Formula & Space group & System & Theory & Remark & Result \\
\hline
ordered PdIn$_{0.5}$Ga$_{0.5}$ & No. 123 & - & MVS & - & computed band gap 0.00 eV \\
palladium telluride Pd$_{2}$Te$_{3}$ & No. 148 & - & DFT (r2SCAN) & - & lattice constant a 7.097 Å; lattice constant c 16.87 Å \\
ZnCd$_{3}$Se$_{2}$Te$_{2}$ & No. 6 & neutral cadmium vacancy (V$_{\mathrm{Cd}}$) (site 3 of 3), relative to the pure elements, supercell of 32 atoms & SOGGA & doubtful: it includes the strain energy of another functional's geometry & formation energy 2.71 eV \\
V$_{2}$MnBaLi$_{2}$O$_{8}$ & No. 147 & neutral oxygen vacancy (Vac$_{\mathrm{O}}$) (4-fold site), relative to the pure elements, supercell of 42 atoms & hybrid DFT (HSE06) & doubtful: it includes the strain energy of another functional's geometry & formation energy 5.14 eV \\
TiMnRuSi & F-43m & - & DFT (PBEsol) & - & density of states within about 0.4 eV of the Fermi level 0.838 states/eV per atom; spin polarisation near the Fermi level -51.05 %; largest spin moment on one atom 0.843 μB \\
Ti-Pd-Au compound TiPdAu$_{2}$ & No. 59 & (100) face, 9.4 Å thick & DFT (r2SCAN) & - & computed band gap 0.00 eV \\
Cd$_{3}$Mg$_{3}$SSe$_{5}$ & No. 8 & - & DFT (PBEsol) & - & longitudinal speed of sound in a polycrystal 4.042 km/s; transverse speed of sound in a polycrystal 1.855 km/s; elastic Debye temperature 208.6 K \\
Ac$_{2}$SiBr$_{2}$ & - & neutral silicon antisite on the bromine site (Si$_{\mathrm{Br}}$) in a sheet, periodic cell with 35 atoms & DFT (PBEsol) & - & largest spin moment on one atom 0.029 μB \\
Hg3STe2 & Imm2 & (100) surface, 4.5 Å film & DFT (r2SCAN) & - & surface energy 0.12 J/m² \\
MnBaAs$_{2}$O$_{8}$(100) & No. 12 & 8.1 Å thick & hybrid DFT (HSE06) & not the ground state & ionization energy 7.54 eV \\
Ga$_{6}$In$_{18}$SbSe$_{23}$ & No. 157 & - & HSE06+D3(BJ) & - & computed widest gap near the Fermi level 0.484 eV; computed gap between filled and empty levels 0.034 eV; largest spin moment on one atom 0.227 μB \\
scandium thallium bismuth sulfide ScTl$_{2}$BiS$_{4}$ & No. 10 & - & GW (G₀W₀@r2SCAN) & - & computed widest gap near the Fermi level 1.098 eV; computed gap between filled and empty levels 1.098 eV \\
Nb3Ru & - & (010) film, about 9 Å thick ({110} on the underlying cubic axes), with Ta for the outermost Nb & hybrid DFT (HSE06) & - & density of states within about 0.2 eV of the Fermi level 0.618 states/eV per atom \\
Ruddlesden–Popper Ti$_{2}$Sr$_{3}$O$_{7}$ & - & cadmium substitutional on titanium (Cd$_{\mathrm{Ti}}$), on 1 of 8 sublattice sites & DFT (r2SCAN) & - & substitution energy 10.82 eV \\
Fe2ZnAl & I-4m2 & - & DFT (PBEsol) & without LO-TO splitting & highest zone-center phonon 336 cm⁻¹ \\
Pt-Ni-Cu compound Pt$_{2}$NiCu$_{5}$ & No. 47 & - & HISS & - & density of states within about 0.4 eV of the Fermi level 0.319 states/eV per atom \\
Ti-Rh compound TiRh$_{7}$ & No. 225 & neutral titanium vacancy (V$_{\mathrm{Ti}}$), periodic cell with 32 atoms & DFT (r2SCAN) & - & mean outward shift of the defect site's first shell of neighbours -0.013 Å; largest shift of a host atom 0.013 Å \\
NaCsPo & No. 129 & - & PET-MAD-S 1.6 (machine-learned potential) & - & shear modulus (Hill average) 6.78 GPa; Young's modulus (Hill average) 17.33 GPa; elastic constant C11 25.91 GPa; elastic constant C12 4.08 GPa; elastic constant C13 10.52 GPa; elastic constant C33 15.99 GPa \\
Cd$_{4}$Mg$_{2}$SeTe$_{5}$ & No. 25 & neutral tellurium vacancy (V$_{\mathrm{Te}}$) (site 2 of 5), relative to the pure elements, supercell of 24 atoms & hybrid DFT (HSE06) & doubtful: it includes the strain energy of another functional's geometry & formation energy 3.19 eV \\
hafnium zirconium titanium germanide HfZrTi$_{6}$Ge$_{4}$ & No. 38 & - & SCAN & - & density of states within about 0.4 eV of the Fermi level 0.934 states/eV per atom \\
cesium nonachlorodibismuthate (Cs$_{3}$Bi$_{2}$Cl$_{9}$) & No. 150 & (10$\bar{1}$1) face, 10.8 Å thick & DFT-LDA & doubtful: it includes the strain energy of another functional's geometry & surface energy 0.17 J/m² \\
Y-Pd-Tl compound YPdTl & No. 157 & tin substitutional on thallium (Sn$_{\mathrm{Tl}}$), on 1 of 9 sublattice sites & hybrid DFT (HSE06) & - & density of states within about 0.4 eV of the Fermi level 0.463 states/eV per atom \\
Ca-Mg-Ga compound Ca$_{2}$Mg$_{3}$Ga & No. 166 & - & hybrid DFT (HSE06) & - & density of states within about 0.4 eV of the Fermi level 0.504 states/eV per atom \\
TiPo & No. 194 & - & SOGGA & - & density of states within about 0.4 eV of the Fermi level 0.990 states/eV per atom \\